A (110) surface slab of CaZnIn4 (thickness ≈ 13 Å, indices referred to the ordered cell, Sr substituted for the outermost Ca) was studied in r²SCAN, where its E_vac − EF equals 3.4 eV.
Within vdW-DF-cx, the (101) surface of Co2Cu5 [I4/mmm] (10.0 Å film) is found to have an E_vac − EF of 4.3 eV.
hexagonal Hf3Rh2NiGa3 (10-10) [#189] (12.3 Å thick film) was studied in r²SCAN, where its E_vac − EF equals 4.0 eV.
Within HSE, trigonal Ru5Ni3 (11-20) [#156] (6.6 Å thick film) is found to have an E_vac − EF of 4.4 eV.
Within GGA-PBEsol, monoclinic Au8Zn2Sn (110) [#12] (7.7 Å thick film) (remark: doubtful: the cells may differ in a second way, such as a distortion that only some of them made, so their differences needn't come from the stated change) is found to have an E_vac − EF of 4.6 eV.
Within GGA-PBEsol, hexagonal ZrRuAl (10-10) [#189] (8.4 Å thick film) is found to have an E_vac − EF of 3.9 eV.
Within HSE, orthorhombic scandium digermanide (001) [#63] (5.7 Å thick film) is found to have an E_vac − EF of 3.9 eV.
Within r2SCAN+rVV10, rhombohedral Ag6Cu (11-20) [#148] (11.2 Å thick film) is found to have an E_vac − EF of 4.2 eV.
Within r²SCAN, monoclinic PdNiSn4 (010) [#14] (10.4 Å thick film) (remark: doubtful: the cells may differ in a second way, such as a distortion that only some of them made, so their differences needn't come from the stated change) is found to have an E_vac − EF of 4.3 eV.
Within r²SCAN, a freestanding sheet of rhombohedral Sn2Te2Se [#166] (1-layer-thick film) (remark: doubtful) is found to have an E_vac − EF of 4.9 eV.
trigonal Zr2N (10-10) [#164] (11.3 Å thick film) was studied in HSE, where its E_vac − EF equals 3.1 eV.
Within r²SCAN, monoclinic Zr2CoGe (001) [#11] (6.9 Å thick film) is found to have an E_vac − EF of 2.9 eV.
The (101) surface of Nb4CoAs [P4/mcc] (3.9 Å film) was studied in vdW-DF-C09, where its E_vac − EF equals 3.9 eV.
The (100) surface of LaNi2GeN [Cmcm] (7.3 Å film) was studied in GGA-PBEsol, where its E_vac − EF equals 3.8 eV.
Within r²SCAN, orthorhombic Lu3Ru2Ge3 (110) [#63] (7.8 Å thick film) is found to have an E_vac − EF of 3.6 eV.
Within MS-B86bl, tetragonal Ag3Te2 (001) [#113] (10.2 Å thick film) is found to have an E_vac − EF of 4.9 eV.
tetragonal RhSn4 (110) [#142] (6.6 Å thick film) was studied in r2SCAN+D3(BJ)-ATM, where its E_vac − EF equals 4.4 eV.
Within r2SCAN+SOC, the (101) surface of BaTiPt [P4/nmm] (11.6 Å film) is found to have an E_vac − EF of 3.1 eV.
hexagonal Sc6MnAs2 (10-10) [#189] (18.7 Å thick film) was studied in LDA, where its E_vac − EF equals 3.2 eV.
The (10-10) surface of rhombohedral Ni3Se2 [R32] (5.1 Å film) was studied in GGA-PBEsol, where its E_vac − EF equals 4.9 eV.
Within r²SCAN, a (100) surface slab of Pd7In (film thickness ~8 Å) is found to have an E_vac − EF of 4.9 eV.
Within GGA-PBEsol, trigonal CoNi2Ga6 (10-10) [#164] (10.4 Å thick film) is found to have an E_vac − EF of 4.5 eV.
orthorhombic FeZn2 (010) [#63] (13.9 Å thick film) was studied in HSE (remark: doubtful), where its E_vac − EF equals 4.0 eV.
orthorhombic LaNi3Zn2 (110) [#63] (12.2 Å thick film) was studied in WC, where its E_vac − EF equals 2.9 eV.
tetragonal Mg8La (110) [#139] (13.6 Å thick film) was studied in GGA-PBEsol, where its E_vac − EF equals 3.4 eV.
Within r²SCAN, cubic ZrIrCoZn (110) [#216] (4.3 Å thick film) is found to have an E_vac − EF of 4.0 eV.
A (110) surface slab of OsAl (thickness ~11 Å, Fe replacing the outermost Os atoms) was studied in PBEsol+SOC, where its E_vac − EF equals 4.7 eV.
Within LDA, monoclinic IrCu (100) [#12] (17.1 Å thick film) is found to have an E_vac − EF of 5.6 eV.
Within MS0, tetragonal ZrNb2N (100) [#129] (9.8 Å thick film) is found to have an E_vac − EF of 3.3 eV.
The (100) surface of HfNiSi2 [P4/nmm] (3.7 Å film) was studied in GGA-PBEsol, where its E_vac − EF equals 4.5 eV.
orthorhombic Ti2Pt3 (001) [#63] (6.9 Å thick film) was studied in r2SCAN+SOC, where its E_vac − EF equals 4.5 eV.
A (101) surface slab of CaGe3 (thickness ~13 Å, Sn replacing the outermost Ge atoms) was studied in HSE12s, where its E_vac − EF equals 4.1 eV.